Computed values

RPBE gives a single Ir atom adsorbed on Cu(100) (remark: the same calculation in r2SCAN+rVV10 missed its lab check on barriers) a hopping diffusion barrier in the easiest direction of 1.103 eV and a barrier for exchange with a surface atom of 0.593 eV.

r2SCAN+rVV10 gives a single Cu adatom on two layers of pseudomorphic Pd on Ru(0001) (remark: not checked against measurements; the added element's arrangement is assumed) a hopping diffusion barrier in the easiest direction of 0.109 eV.

RPBE predicts that a single Co atom adsorbed on Mo(100) (remark: the same calculation in r2SCAN+rVV10 missed its lab check on barriers; the program warned about an electronic state; functionals disagree on its spin) has a hopping diffusion barrier in the easiest direction of 0.960 eV, a hopping diffusion barrier in the second easiest direction of 1.014 eV and a barrier for exchange with a surface atom of 1.018 eV.